Computed values

Within r2SCAN, gallium dissolved at low concentration in C40 NbSi2 (P6222, hexagonal) is found to have an enthalpy of solution of Ga of 0.06 eV, an enthalpy of dissolution per Ga atom at saturation of 0.20 eV and a change in crystal volume on incorporating a single gallium impurity of 2.8 Å^3.

Within r2SCAN, a dilute Ga solute in Hf5ZrN5 (C2/m) is found to have an enthalpy of solution of Ga of 2.73 eV, an enthalpy of dissolution per Ga atom at saturation of 3.80 eV and a change in crystal volume on incorporating a single gallium impurity of 0.7 Å^3.

A dilute Ga solute in NiSi (Pmmn) was studied in r2SCAN, where its enthalpy of solution of Ga equals -0.09 eV, its enthalpy of dissolution per Ga atom at saturation equals 0.24 eV and its change in crystal volume on incorporating a single gallium impurity equals 2.2 Å^3.

Within r2SCAN, gallium dissolved at low concentration in cubic MgSi23 (Pm-3n, cubic) is found to have an enthalpy of solution of Ga of 0.02 eV, an enthalpy of dissolution per Ga atom at saturation of 0.10 eV and a change in crystal volume on incorporating a single gallium impurity of 4.6 Å^3.

A dilute Ga solute in Hf2MoC3 (P-3m1) was studied in r2SCAN, where its enthalpy of solution of Ga equals 2.31 eV, its enthalpy of dissolution per Ga atom at saturation equals 2.60 eV and its change in crystal volume on incorporating a single gallium impurity equals 12.9 Å^3.